DFT results

When S_N in beta-Si3N4 (site: N, Wyckoff 2c (3-fold axis), charge state: -1) is calculated with r2SCAN, the off-centre shift of sulfur relative to the lattice site is 0.23 Å.